compound & space group & theory & electron effective mass [m_e] \\
\hline
AuBrCsRb & F4̄3m & DFT-r2SCAN & 0.45 \\
F₂SSr₂ & P3̄m1 & DFT-PBEsol & 0.47 \\